DFT results

According to transition-state theory on r2SCAN+rVV10, one H2 molecule in OSG (SiCOH) with one methyl group per three Si atoms (modeled as Si$_{30}$C$_{10}$O$_{55}$H$_{30}$) (remark: not checked against measurements; the glass is a bond-switching model; uncertain by an order of magnitude or more; a real film may be far more permeable; in some cells the gas only turns or shifts at the saddle, or the top is approximate, as no saddle converged) has a log10 of the permeation coefficient in mol/(m·s·Pa) (low-pressure limit, 25 °C, median of 5 cells) of -16.0, a log10 of the permeation coefficient in mol/(m·s·Pa) (low-pressure limit, 200 °C, median of 5 cells) of -14.6 and a log10 of the permeation coefficient in mol/(m·s·Pa) (low-pressure limit, 400 °C, median of 5 cells) of -13.9.
At the RPBE level, regular silicon-oxygen bond near the interface of amorphous SiO$_{2}$ on amorphous InGaZnO$_{4}$ (0.1 Å into the amorphous InGaZnO4 from interface 2, total charge 0, reaction: Si-O + H2 → Si-H + H-O) (remark: one path at one site in one model; an end point may not be fully relaxed; the path dips below its start; not checked against measurements) shows an initial-state energy relative to the isolated neutral site and gas-phase H$_{2}$ of 0.67 eV.
According to r2SCAN with half a core hole, an O atom (neighbours Ga at 1.83 Å (which has 4 O), In at 2.09 Å (5 O), In at 2.19 Å (5 O)) in low-density amorphous InGaZnO$_{4}$ (5.24 g/cm³) (quenched sample no. 4, free of defects, convolved with a 1 eV broadening function, energies calibrated on the observed peak of ZnO) (remark: such values missed their lab check; a learned potential made the glass) has an oxygen K-edge XAS onset (0.25 Mb cross-section threshold) of 531.57 eV, a centroid energy of the O K-edge absorption spectrum between 528 and 548 eV of 538.77 eV, a photon energy of the 1st of 5 absorption maxima at the oxygen K edge of 533.2 eV, an O K-edge NEXAFS peak energy (2nd peak out of 5) of 536.6 eV, a photon energy at the 3rd of 5 O K-edge absorption maxima of 539.4 eV and a 4th peak energy in O K-XANES (of 5 peaks) of 543.2 eV.
At the ωB97X-D3(BJ) level, gaseous 2-C4F6⁺ (doublet, cation of: hexafluoro-2-butyne) shows a highest Hirshfeld-partitioned spin population at a single C center of 0.45.